Calculated properties

Within MS2, Al4CoNiRu2 (space group No. 166) is found to have a calculated band gap of 0.00 eV.

Within PBEsol, SSe3Zn4 (space group No. 160) is found to have a calculated band gap of 1.29 eV.